{"formula": "Ag2Ga3Cl13", "sg": "Cm", "xc": "r2SCAN+rVV10", "ρ_calc [g cm⁻³]": 2.98, "cohesive energy (E_coh) [eV/atom]": 2.90}
{"formula": "CsCoTiO4", "sg": "Pmmn", "xc": "r2SCAN+rVV10", "net magnetization [μB/atom]": 0.00}